DFT results

r²SCAN+rVV10 run on Lu2IrH3 (Immm) finished: D_calc = 12.76 g/cc, atomisation energy per atom = 4.72 eV atom⁻¹, Fermi-level density of states = 0.217 per eV per atom
r²SCAN run on SrSiP2 (I-42d) finished: D_calc = 3.21 g/cc
GGA-PBEsol run on Sr3Ge2N2 (P21/m) finished: D_calc = 4.77 g/cc, Fermi-level density of states = 0.16 per eV per atom
GGA-PBE run on CaLuPd (P-62m) finished: D_calc = 6.91 g/cc, formation energy ΔE_cp relative to the most competing phases = 69 meV atom⁻¹, atomisation energy per atom = 3.81 eV atom⁻¹, Fermi-level density of states = 1.07 per eV per atom
r²SCAN run on Ni2FeSi (P4/mmm) finished: D_calc = 7.73 g/cc, formation energy ΔE_cp relative to the most competing phases = 84 meV atom⁻¹, atomisation energy per atom = 4.98 eV atom⁻¹, Fermi-level density of states = 0.35 per eV per atom
r²SCAN run on Pd3Po2 (R32) finished: D_calc = 10.62 g/cc, formation energy ΔE_cp relative to the most competing phases = 1 meV atom⁻¹, atomisation energy per atom = 3.56 eV atom⁻¹, Fermi-level density of states = 0.32 per eV per atom
r²SCAN+rVV10 run on potassium molybdate(VI) (C2/m) finished: D_calc = 3.21 g/cc, formation energy ΔE_cp relative to the most competing phases = -126 meV atom⁻¹, atomisation energy per atom = 5.05 eV atom⁻¹; vs measured: density 3.105 g/cm³ (monoclinic, X-ray powder diffraction)
r²SCAN run on vacancy-ordered double perovskite cesium hexachlorozirconate finished: D_calc = 3.26 g/cc, formation energy ΔE_cp relative to the most competing phases = -162 meV atom⁻¹, atomisation energy per atom = 3.98 eV atom⁻¹; vs measured: density 3.33 g/cm³ (cubic)